Computed values

ordered GaTe0.5S0.5 (P-3m1) (strained +6.75% in shear between [1-100] and [0001]) was studied in DFT-LDA (remark: without LO-TO splitting), where its highest optical phonon frequency at Γ equals 319 cm-1.